Within r2SCAN+rVV10, RbKVSeS2 [C2/m, No. 12] is found to have an electron DOS effective mass of 2.8 m₀, an electron effective density of states (Nc) at 300 K of 1.2e+20 per cm³, an energy difference between the first and second conduction bands of 0.41 eV, an effective mass (holes) of 4.0 m₀, a hole density-of-states effective mass of 8.9 m₀ and a VB effective density of states at 300 K of 6.7e+20 per cm³. GeAs4Se8 [F-43m, No. 216] was studied in r2SCAN+rVV10, where its electron DOS effective mass equals 0.52 m₀, its electron effective density of states (Nc) at 300 K equals 9.4e+18 per cm³, its energy difference between the first and second conduction bands equals 1.18 eV, its effective mass (holes) equals 0.56 m₀, its hole density-of-states effective mass equals 2.5 m₀ and its VB effective density of states at 300 K equals 1e+20 per cm³. C8H14N4O [P-1, No. 2] was studied in r2SCAN+rVV10, where its electron DOS effective mass equals 10 m₀, its electron effective density of states (Nc) at 300 K equals 8.1e+20 per cm³, its energy difference between the first and second conduction bands equals 0.12 eV, its effective mass (holes) equals 7.8 m₀, its hole density-of-states effective mass equals 6.1 m₀ and its VB effective density of states at 300 K equals 3.8e+20 per cm³. Mn(N2H5)2(SO4)2 (manganese hydrazinium sulfate) [P-1, No. 2] was studied in r2SCAN+U+rVV10, where its electron DOS effective mass equals 0.89 m₀, its electron effective density of states (Nc) at 300 K equals 2.1e+19 per cm³, its spacing of the two lowest conduction bands in the spin channel of the CBM equals 0.24 eV, its effective mass (holes) equals 13 m₀, its hole density-of-states effective mass equals 7.8 m₀ and its VB effective density of states at 300 K equals 5.4e+20 per cm³. Within r2SCAN+U, Na2CdFeCl6 [P1, No. 1] is found to have an electron DOS effective mass of 2.7 m₀, an electron effective density of states (Nc) at 300 K of 1.1e+20 per cm³, a spacing of the two lowest conduction bands in the spin channel of the CBM of 0.13 eV, an effective mass (holes) of 40 m₀, a hole density-of-states effective mass of 14 m₀ and a VB effective density of states at 300 K of 1.4e+21 per cm³. Within r2SCAN+rVV10, ZrHSI [R3m, No. 160] is found to have an electron DOS effective mass of 5.8 m₀, an electron effective density of states (Nc) at 300 K of 3.5e+20 per cm³, an energy difference between the first and second conduction bands of 0.39 eV, an effective mass (holes) of 1.1 m₀, a hole density-of-states effective mass of 3.1 m₀ and a VB effective density of states at 300 K of 1.4e+20 per cm³. K2UTaO6 [Fm-3m, No. 225] was studied in r2SCAN+U, where its electron DOS effective mass equals 8.6 m₀, its electron effective density of states (Nc) at 300 K equals 6.3e+20 per cm³, its spacing of the two lowest conduction bands in the spin channel of the CBM equals 0.00 eV, its hole density-of-states effective mass equals 39 m₀, its VB effective density of states at 300 K equals 6.2e+21 per cm³ and its spacing between the uppermost valence band and the next one of like spin equals 0.89 eV. Within r2SCAN+rVV10, C30H32N6O2 [P-1, No. 2] is found to have an electron DOS effective mass of 6.3 m₀, an electron effective density of states (Nc) at 300 K of 3.9e+20 per cm³, an energy difference between the first and second conduction bands of 0.30 eV, an effective mass (holes) of 3.6 m₀, a hole density-of-states effective mass of 3.4 m₀ and a VB effective density of states at 300 K of 1.6e+20 per cm³. C8H8S4 [P21/c, No. 14] was studied in r2SCAN+rVV10, where its electron DOS effective mass equals 2.6 m₀, its electron effective density of states (Nc) at 300 K equals 1e+20 per cm³, its energy difference between the first and second conduction bands equals 0.08 eV, its effective mass (holes) equals 11 m₀, its hole density-of-states effective mass equals 7.9 m₀ and its VB effective density of states at 300 K equals 5.6e+20 per cm³. C15H14ClN [Cc] was studied in r2SCAN+rVV10, where its electron DOS effective mass equals 16 m₀, its electron effective density of states (Nc) at 300 K equals 1.6e+21 per cm³, its energy difference between the first and second conduction bands equals 0.00 eV, its effective mass (holes) equals 3.0 m₀, its hole density-of-states effective mass equals 3.9 m₀ and its VB effective density of states at 300 K equals 1.9e+20 per cm³. SrZnNpO5 [C2/c, No. 15] was studied in r2SCAN, where its electron DOS effective mass equals 5.2 m₀, its electron effective density of states (Nc) at 300 K equals 3e+20 per cm³, its spacing of the two lowest conduction bands in the spin channel of the CBM equals 0.00 eV, its hole density-of-states effective mass equals 40 m₀, its VB effective density of states at 300 K equals 6.4e+21 per cm³ and its spacing between the uppermost valence band and the next one of like spin equals 0.00 eV. Within r2SCAN, KPdCl2F [P4/mmm, No. 123] is found to have an electron DOS effective mass of 2.1 m₀, an electron effective density of states (Nc) at 300 K of 7.9e+19 per cm³, a spacing of the two lowest conduction bands in the spin channel of the CBM of 1.42 eV, an effective mass (holes) of 0.46 m₀, a hole density-of-states effective mass of 2.9 m₀ and a VB effective density of states at 300 K of 1.2e+20 per cm³. C6H4Br2S3 [P21/c, No. 14] was studied in r2SCAN+rVV10, where its electron DOS effective mass equals 6.5 m₀, its electron effective density of states (Nc) at 300 K equals 4.2e+20 per cm³, its energy difference between the first and second conduction bands equals 0.00 eV, its effective mass (holes) equals 3.0 m₀, its hole density-of-states effective mass equals 5.4 m₀ and its VB effective density of states at 300 K equals 3.1e+20 per cm³. AlNbO4 (aluminum niobate) [P2/c, No. 13] was studied in r2SCAN, where its electron DOS effective mass equals 2.8 m₀, its electron effective density of states (Nc) at 300 K equals 1.2e+20 per cm³, its energy difference between the first and second conduction bands equals 0.00 eV, its effective mass (holes) equals 2.2 m₀, its hole density-of-states effective mass equals 5.9 m₀ and its VB effective density of states at 300 K equals 3.6e+20 per cm³. Within r2SCAN+rVV10, K2PuO2Cl4 [C2/m, No. 12] is found to have an electron DOS effective mass of 11 m₀, an electron effective density of states (Nc) at 300 K of 9.4e+20 per cm³, a spacing of the two lowest conduction bands in the spin channel of the CBM of 0.15 eV, a spin splitting between the conduction band edges of 0.30 eV, an effective mass (holes) of 2.4 m₀ and a hole density-of-states effective mass of 1.6 m₀. C6H12PON3 [R3m, No. 160] was studied in r2SCAN+rVV10, where its electron DOS effective mass equals 1.7 m₀, its electron effective density of states (Nc) at 300 K equals 5.7e+19 per cm³, its energy difference between the first and second conduction bands equals 0.83 eV, its effective mass (holes) equals 2.6 m₀, its hole density-of-states effective mass equals 4.4 m₀ and its VB effective density of states at 300 K equals 2.3e+20 per cm³. Ba2EuPuO6 [P21/c, No. 14] was studied in r2SCAN, where its electron DOS effective mass equals 14 m₀, its electron effective density of states (Nc) at 300 K equals 1.3e+21 per cm³, its spacing of the two lowest conduction bands in the spin channel of the CBM equals 0.00 eV, its effective mass (holes) equals 11 m₀, its hole density-of-states effective mass equals 7.6 m₀ and its VB effective density of states at 300 K equals 5.2e+20 per cm³. ZrO(SeO4) [C2/c, No. 15] was studied in r2SCAN, where its electron DOS effective mass equals 1.0 m₀, its electron effective density of states (Nc) at 300 K equals 2.7e+19 per cm³, its energy difference between the first and second conduction bands equals 1.06 eV, its effective mass (holes) equals 0.67 m₀, its hole density-of-states effective mass equals 9.0 m₀ and its VB effective density of states at 300 K equals 6.8e+20 per cm³. Within r2SCAN+rVV10, C12H8O4N2 [P-1] is found to have an electron DOS effective mass of 1.6 m₀, an electron effective density of states (Nc) at 300 K of 5.2e+19 per cm³, an energy difference between the first and second conduction bands of 0.92 eV, an effective mass (holes) of 5.5 m₀, a hole density-of-states effective mass of 7.9 m₀ and a VB effective density of states at 300 K of 5.6e+20 per cm³. ZnCo4O8 [C2/m, No. 12] was studied in r2SCAN+U, where its electron DOS effective mass equals 7.9 m₀, its electron effective density of states (Nc) at 300 K equals 5.5e+20 per cm³, its spacing of the two lowest conduction bands in the spin channel of the CBM equals 0.43 eV, its effective mass (holes) equals 2.5 m₀, its hole density-of-states effective mass equals 2.6 m₀ and its VB effective density of states at 300 K equals 1e+20 per cm³. Within r2SCAN+U, CeMoBO6 [P21/c, No. 14] is found to have an electron DOS effective mass of 6.2 m₀, an electron effective density of states (Nc) at 300 K of 3.9e+20 per cm³, a spacing of the two lowest conduction bands in the spin channel of the CBM of 0.00 eV, a spin splitting between the conduction band edges of 0.04 eV, a hole density-of-states effective mass of 26 m₀ and a VB effective density of states at 300 K of 3.3e+21 per cm³. EuAt2·2H2O [C2/c, No. 15] was studied in r2SCAN, where its electron DOS effective mass equals 0.14 m₀, its electron effective density of states (Nc) at 300 K equals 1.3e+18 per cm³, its spacing of the two lowest conduction bands in the spin channel of the CBM equals 1.23 eV, its spin splitting between the conduction band edges equals 0.26 eV, its hole density-of-states effective mass equals 41 m₀ and its VB effective density of states at 300 K equals 6.6e+21 per cm³. Within r2SCAN+rVV10, Al(SeH)Se [Pma2, No. 28] is found to have an electron DOS effective mass of 2.0 m₀, an electron effective density of states (Nc) at 300 K of 7.2e+19 per cm³, an energy difference between the first and second conduction bands of 0.00 eV, an effective mass (holes) of 1.0 m₀, a hole density-of-states effective mass of 2.0 m₀ and a VB effective density of states at 300 K of 6.9e+19 per cm³. Na2NpTiS4 [P2/m, No. 10] was studied in r2SCAN, where its electron DOS effective mass equals 3.6 m₀, its electron effective density of states (Nc) at 300 K equals 1.7e+20 per cm³, its spacing of the two lowest conduction bands in the spin channel of the CBM equals 0.21 eV, its effective mass (holes) equals 1.2 m₀, its hole density-of-states effective mass equals 2.9 m₀ and its VB effective density of states at 300 K equals 1.2e+20 per cm³. Within r2SCAN+rVV10, C20H20Br4I2N4 [P-1] is found to have an electron DOS effective mass of 3.6 m₀, an electron effective density of states (Nc) at 300 K of 1.7e+20 per cm³, an energy difference between the first and second conduction bands of 0.55 eV, an effective mass (holes) of 4.7 m₀, a hole density-of-states effective mass of 5.7 m₀ and a VB effective density of states at 300 K of 3.4e+20 per cm³. Within r2SCAN, Ag2ZrF7 [C2/c] is found to have an electron DOS effective mass of 3.8 m₀, an electron effective density of states (Nc) at 300 K of 1.8e+20 per cm³, a spacing of the two lowest conduction bands in the spin channel of the CBM of 0.00 eV, a spin splitting between the conduction band edges of 3.55 eV, an effective mass (holes) of 7.4 m₀ and a hole density-of-states effective mass of 4.4 m₀. Within r2SCAN, CsRh2F7 [C2/c] is found to have an electron DOS effective mass of 6.6 m₀, an electron effective density of states (Nc) at 300 K of 4.3e+20 per cm³, an energy difference between the first and second conduction bands of 0.19 eV, an effective mass (holes) of 14 m₀, a hole density-of-states effective mass of 14 m₀ and a VB effective density of states at 300 K of 1.3e+21 per cm³. Cr3RhS6 [R-3] was studied in r2SCAN, where its electron DOS effective mass equals 0.46 m₀, its electron effective density of states (Nc) at 300 K equals 7.8e+18 per cm³, its spacing of the two lowest conduction bands in the spin channel of the CBM equals 0.00 eV, its spin splitting between the conduction band edges equals 0.10 eV, its effective mass (holes) equals 1.2 m₀ and its hole density-of-states effective mass equals 3.1 m₀. Within r2SCAN, TmAc2ScS6 [P21/c, No. 14] is found to have an electron DOS effective mass of 1.2 m₀, an electron effective density of states (Nc) at 300 K of 3.3e+19 per cm³, an energy difference between the first and second conduction bands of 0.05 eV, an effective mass (holes) of 0.65 m₀, a hole density-of-states effective mass of 0.75 m₀ and a VB effective density of states at 300 K of 1.6e+19 per cm³. Within r2SCAN, Zn4P6N12Se [I-43m, No. 217] is found to have an electron DOS effective mass of 0.80 m₀, an electron effective density of states (Nc) at 300 K of 1.8e+19 per cm³, an energy difference between the first and second conduction bands of 0.30 eV, an effective mass (holes) of 3.4 m₀, a hole density-of-states effective mass of 10 m₀ and a VB effective density of states at 300 K of 8.4e+20 per cm³. Cs2NaEuCl6 double perovskite was studied in r2SCAN+rVV10, where its electron DOS effective mass equals 3.4 m₀, its electron effective density of states (Nc) at 300 K equals 1.6e+20 per cm³, its spin splitting between the conduction band edges equals 4.02 eV, its effective mass (holes) equals 3.8 m₀, its hole density-of-states effective mass equals 4.8 m₀ and its VB effective density of states at 300 K equals 2.7e+20 per cm³. KScGeCl6 [P-31c, No. 163] was studied in r2SCAN+rVV10, where its electron DOS effective mass equals 36 m₀, its electron effective density of states (Nc) at 300 K equals 5.4e+21 per cm³, its energy difference between the first and second conduction bands equals 0.00 eV, its effective mass (holes) equals 17 m₀, its hole density-of-states effective mass equals 22 m₀ and its VB effective density of states at 300 K equals 2.6e+21 per cm³.